First-principles data

Compound, Symmetry, Case, Theory, Remark, Result
4H-SiC, -, "Ge–vacancy complex (Ge_Si–V_C), 4H polytype, charge -1, spin 1/2, on the hexagonal site of C and the hexagonal site of Si, about C1 symmetry, nucleus: C with 4 Si at 1.87 to 1.91 Å, 4.74 Å from the atom with the most spin", PBEsol on HSE06 geometries, -, isotropic ¹³C hyperfine coupling a 21.8 MHz; axial ¹³C hyperfine coupling b (A∥ = a + 2b) 4.11 MHz; net spin on the atom (in its Voronoi cell) 0.040 electrons
C, "Fd-3m, No. 227", "As-vacancy complex (As_C–V_C), charge +1, spin 1, about D3d symmetry, nucleus: C with 3 C at 1.51 to 1.54 Å and 1 As at 2.02 Å, with the most spin, mean of 6 alike", r²SCAN on HSE06 geometries, in a test radical the isotropic part was over 25% off the all-electron value, isotropic ¹³C hyperfine coupling a 30.6 MHz; axial ¹³C hyperfine coupling b (A∥ = a + 2b) 10.5 MHz